Simulation summary

Task: estimate the r2SCAN+rVV10 result for a neutral vacancy on the copper sublattice (VCu) in CuNb2Te4 (space group Pm, #6).
Answer: change in total cell magnetization due to one vacancy 0.00 μB